Computed values

La2NTe (No. 129) by hybrid DFT (HSE06) → density of states within about 0.2 eV of the Fermi level 0.370 states/eV per atom
rock-salt YSb (Fm-3m) by HSE12 → density of states within about 0.2 eV of the Fermi level 0.077 states/eV per atom
Rh (rhodium) (No. 225), (0 0 1) slab, 13.2 Å thick film by optB88-vdW → density of states within about 0.2 eV of the Fermi level 1.435 states/eV per atom
Pt3RhSb8(0001) surface (No. 148), 7.4 Å thick film by DFT (r2SCAN) → density of states within about 0.2 eV of the Fermi level 0.508 states/eV per atom